Simulation summary

Formula & Space group & System & Theory & Result \\
\hline
La$_4$FeCuCo$_2$Ge$_8$ & Cm & at 2.5 GPa & r2SCAN+rVV10+SOC & calculated band gap E$_g$ 0.00 eV \\
Pt2NiAl3 & R3m & - & r2SCAN+rVV10 & formation energy from the elements -0.67 eV atom⁻¹ \\
YAu$_2$GaAl & P4/nmm & - & PBEsol & volume per atom 19.2 Å3/atom \\
Ta3VO8 & I-42m & - & r2SCAN+D3(BJ)-ATM & magnetic moment per atom 0.33 μB per atom \\